At the DFT (r2SCAN) level, BaCa2Au2 (space group Cmc21) shows an interband ε2 (0.5 eV) of 71, an interband ε2 (0.75 eV) of 51, an interband ε2 (1 eV) of 36, an interband ε2 (1.25 eV) of 26, an interband ε2 (1.5 eV) of 18 and an interband ε2 (2 eV) of 8.0.
According to r²SCAN+rVV10, the 121Sb Mössbauer spectrum of Rb3KAu2Sb2 (space group Pm) has a mean isomer shift against InSb of 1.01 mm/s.
According to DFT (r2SCAN), La$_2$Rh$_2$PtSi$_3$ (space group Amm2) has a unscreened plasma energy of free electrons of 3.23 eV, a least unscreened plasma energy over polarisations of 2.87 eV, a lowest plasmon of 15.19 eV, a sunlight absorbed by an opaque piece of 47 %, a daylight through a 10 nm film of 34 % and a width of hyperbolic range of 0.00 eV.
At the DFT (r2SCAN) level, Lu5Si3O (space group I4/mcm) shows a mean Bader charge (Lu) of 1.55 e, a mean Bader charge (Si) of -2.10 e and a mean Bader charge (O) of -1.46 e.
At the DFT (r2SCAN) level, PdAl$_4$Ge (space group I4$_1$/amd) shows a quadrupole coupling size (Al) of 10.3 MHz, a highest NQR line (Al) of 2.89 MHz and a field gradient Vzz (Ge) of 0.00 ×10²¹ V/m².
According to DFT (r2SCAN), YPt$_2$Ga$_2$ (space group I4/mmm) has a volume of 19 Å³/atom.
According to r²SCAN+rVV10 shifted to the HSE06 gap, C$_{12}$H$_{18}$NiO$_4$ (space group P$\bar{1}$) has a refractive index at 589 nm (at 39° from c) of 1.53, a refractive index at 589 nm (nearly perpendicular to the ac plane) of 1.83 and a refractive index at 589 nm (at 40° from a) of 1.88.
At the DFT (r2SCAN) level, Ba$_2$CePaO$_6$ (space group Fm$\bar{3}$m) shows a highest NQR line (O) of 0.627 MHz.